Computed values

SevenNet-l3i5 (machine-learned potential) gives CuCdAlS3 in Cm a heat of formation of -0.74 eV atom⁻¹.
HSE06 gives YAgF4 in P4/mmm, tetragonal a heat of formation of -3.27 eV atom⁻¹.
MS0 gives Sn4Mn4YGd2 in Immm, orthorhombic (remark: not the ground state; doubtful: it includes the strain energy of another functional's geometry) a heat of formation of -0.40 eV atom⁻¹.
PBEsol predicts that ZrHfB2 in P4/mmm, tetragonal has a heat of formation of -0.42 eV atom⁻¹.
HSE06 gives MgHgMn2Te4 in R3m (remark: not the ground state) a heat of formation of -0.68 eV atom⁻¹.
PBEsol predicts that ScS2 in P2_1/c, monoclinic has a heat of formation of -1.59 eV atom⁻¹.
r2SCAN+D3(BJ) predicts that AuCuBi2O2S2 in P-4m2 has a heat of formation of -0.70 eV atom⁻¹.
r2SCAN predicts that PbCaC2O6 in R-3, rhombohedral has a heat of formation of -1.98 eV atom⁻¹.
r2SCAN gives Ru8Ge in I4/mmm, tetragonal (remark: doubtful: it includes the strain energy of another functional's geometry) a heat of formation of 0.07 eV atom⁻¹.
PBEsol gives SnZnIn2Se4 in I-42m, tetragonal a heat of formation of -0.36 eV atom⁻¹.
rSCAN gives PtTi3Si4 in Pm, monoclinic (remark: doubtful: it includes the strain energy of another functional's geometry) a heat of formation of -0.60 eV atom⁻¹.
OFR2 gives dititanium carbide in P-3m1, trigonal a heat of formation of -0.73 eV atom⁻¹.
mBEEF predicts that Sn2Pb2MgTe5 in R3m, rhombohedral (remark: doubtful: it includes the strain energy of another functional's geometry) has a heat of formation of -0.42 eV atom⁻¹.
BEEF-vdW predicts that TlSe-type InGaSe2 in I4/mcm has a heat of formation of -0.53 eV atom⁻¹.
LDA gives Al2SnGeP4 in Amm2, orthorhombic (Amm2 order with 100% unlike pairs) (remark: doubtful: it includes the strain energy of another functional's geometry) a heat of formation of -0.17 eV atom⁻¹.
r2SCAN predicts that zinc metasilicate in Pnma, orthorhombic has a heat of formation of -2.29 eV atom⁻¹. As measured, ZnSiO3 (phase not stated) has a formation enthalpy of -1260 kJ/mol (298 K).